Calculated properties

trigonal S2SeSn2Te [P3m1], ε_[1-100] = -0.5%, uniaxial; HSE06+D3(BJ); theoretical band gap 0.00 eV